Calculated properties

At the DFT (r2SCAN) level, Sn4CuCo [R-3m] shows a cell length a of 4.440 Å, a unit cell dimension c of 21.69 Å, a density ρ of 8.037 g/cm^3, a nearest-neighbor distance averaged over all atoms of 2.672 Å and a min. internuclear distance of 2.632 Å. According to DFT (r2SCAN), Ga at the Cd position (Ga_Cd) (site 4 of 4) in Cd2MgS3 [Cm] (1 in 12) has a cell length a of 15.12 Å, a length of lattice vector b of 4.115 Å, a unit cell dimension c of 9.757 Å, a mean distance between the dopant and its 4 nearest neighbours of 2.435 Å and a change in average atomic volume of -0.238 %. According to DFT (PBEsol), Pb at the Sn position (Pb_Sn) in SnAuNi2 [I4/mmm] (1 in 8) has a cell length a of 5.830 Å, a unit cell dimension c of 6.756 Å, a mean distance between the dopant and its 12 nearest neighbours of 2.796 Å and a change in average atomic volume of 0.731 %. According to DFT (r2SCAN), Co5NiCu [R3m] has a cell length a of 2.474 Å, a unit cell dimension c of 42.98 Å, a density ρ of 9.113 g/cm^3, a nearest-neighbor distance averaged over all atoms of 2.467 Å and a min. internuclear distance of 2.458 Å. According to DFT (r2SCAN), Au substituting for Pt in HfRhPtZn [I-4m2] (1 in 8) has a cell length a of 4.129 Å, a unit cell dimension c of 7.322 Å, a mean distance between the dopant and its 12 nearest neighbours of 2.832 Å and a change in average atomic volume of 0.403 %. According to r2SCAN+rVV10, Ge2Sb4S3Te5 [Cm] has a cell length a of 7.119 Å, a length of lattice vector b of 4.109 Å and a unit cell dimension c of 26.90 Å. At the DFT (r2SCAN) level, Cu substituting for Pd in Ba4PdP2 [I-42d] (1 in 4) shows a cell length a of 9.764 Å, a unit cell dimension c of 9.867 Å, a mean distance between the dopant and its 8 nearest neighbours of 3.496 Å and a change in average atomic volume of 0.026 %. According to DFT (r2SCAN), baddeleyite-type TiO2 [P2_1/c] has a cell length a of 4.804 Å, a length of lattice vector b of 4.866 Å, a unit cell dimension c of 5.041 Å and a β (conventional cell) of 99.87 degrees. At the DFT (r2SCAN) level, Al at the Zn position (Al_Zn) in GaZnCo2Ir2Ti2 [P-4m2] (1 in 4) shows a cell length a of 4.235 Å, a unit cell dimension c of 5.982 Å, a mean distance between the dopant and its 8 nearest neighbours of 2.572 Å and a change in average atomic volume of 0.181 %. At the DFT (r2SCAN) level, MnAcOTe2 [C2/m] (remark: not the ground state) shows a cell length a of 12.33 Å, a length of lattice vector b of 4.241 Å and a unit cell dimension c of 9.363 Å. At the DFT (r2SCAN) level, WTaCN [P-6m2] shows a cell length a of 2.932 Å, a unit cell dimension c of 11.48 Å, a density ρ of 15.19 g/cm^3, a nearest-neighbor distance averaged over all atoms of 2.189 Å and a min. internuclear distance of 2.160 Å. According to r2SCAN+rVV10, Sb at the Te position (Sb_Te) (site 1 of 2) in SnTe2 [P6_3mc] (1 in 16) has a cell length a of 4.162 Å, a unit cell dimension c of 13.10 Å, a mean distance between the dopant and its 3 nearest neighbours of 2.853 Å and a change in average atomic volume of 3.014 %.